Computed values

| compound | case | method | remark | energy relative to the unstrained cell [meV/atom] | mean in-plane stress, positive in tension [GPa] |
|---|---|---|---|---|---|
| 3C-silver | -1.5% (111) biaxial strain | DFT-r2SCAN | doubtful: the k-mesh, or the interpolation on it, may be too coarse | 4.580 | -3.151 |